DFT results

When Ga2AlB2N5 (space group Imm2) is calculated with mBJ, the threshold energy for strong absorption (10 per micrometer) is 5.487 eV, the optical reflectance for 589 nm light is 13.07 %, the index of refraction n for 589 nm light is 2.132, the 589 nm extinction coefficient is 0.000, the index of refraction n for 193 nm light is 2.592 and the 193 nm extinction coefficient is 0.352.